Calculated properties

Task: estimate the PBEsol+SOC result for Cu3Sn2Sb in No. 123 (remark: doubtful).
Answer: density of states within about 0.2 eV of the Fermi level 0.400 states/eV per atom

Q: What does PBEsol give for Zr5In2Pb in No. 139?
A: The density of states within about 0.2 eV of the Fermi level is 0.885 states/eV per atom.

Task: estimate the rMS-RPBEl result for Ba2HfMoO6 in Fm-3m (remark: doubtful: a missing or small moment may come from starting with too little spin, or none).
Answer: density of states within about 0.2 eV of the Fermi level 0.469 states/eV per atom

Task: estimate the vdW-DF3-opt2 result for Y3Sc3RhPbSi in No. 174 (-2.4% isotropic strain within the (0001) plane) (remark: doubtful: the average over energy may be far from the value at the Fermi level itself, and can even change the other way).
Answer: density of states within about 0.2 eV of the Fermi level 1.045 states/eV per atom

Q: What does HSE06 give for HfNi5As in P4/mmm (on the lattice of TiNi5As)?
A: The density of states within about 0.2 eV of the Fermi level is 0.278 states/eV per atom.

Task: estimate the LDA result for Ta2GaC MAX phase.
Answer: density of states within about 0.2 eV of the Fermi level 0.390 states/eV per atom

Task: estimate the r²SCAN result for URhGa5 in No. 123.
Answer: density of states within about 0.2 eV of the Fermi level 0.471 states/eV per atom

Task: estimate the r2SCAN+D3(BJ)-ATM result for TiGa7 in No. 225 (same cell size and shape as TiAl7).
Answer: density of states within about 0.2 eV of the Fermi level 0.471 states/eV per atom

Task: estimate the LAK result for Pt4Se in No. 114 (remark: doubtful: the average over energy may be far from the value at the Fermi level itself, and can even change the other way).
Answer: density of states within about 0.2 eV of the Fermi level 0.484 states/eV per atom

Q: What does r2SCAN-L give for Hf2ZrCo in No. 36 (-2.4% uniaxial deformation along [100], cell otherwise fixed)?
A: The density of states within about 0.2 eV of the Fermi level is 1.164 states/eV per atom.

Q: What does vdW-DF-cx give for BaRuN3 in No. 26?
A: The density of states within about 0.2 eV of the Fermi level is 0.274 states/eV per atom.

Q: What does SOGGA give for Mg5PrY2 in No. 139?
A: The density of states within about 0.2 eV of the Fermi level is 2.514 states/eV per atom, the spin polarisation near the Fermi level is 67.92 % and the largest spin moment on one atom is 2.082 μB.